First-principles data

compound & space group & theory & result \\
\hline
F$_6$RbTl$_2$W & C2/m & r²SCAN+U & μ$_{0M}$ 0.18 T \\
Al$_2$CuO$_4$ spinel & - & HSE06 & calculated bandgap 2.67 eV \\
Al$_7$Si$_5$U$_4$ & I4/mmm & r²SCAN & bulk modulus K 82 GPa \\
Ba$_3$Lu$_2$O$_6$ & I4/mmm & r²SCAN shifted to the HSE06 gap & threshold energy for direct absorption of 1 per micrometer 4.31 eV; calculated onset energy in excess of the band gap E$_g$ 0.44 eV; threshold energy for direct absorption of 10 per micrometer 5.22 eV; absorption coefficient at 589 nm from direct transitions 0.00 per μm; η$_{max}$ of an ideal 0.5 μm thick solar cell (direct transitions only) 0.0 % \\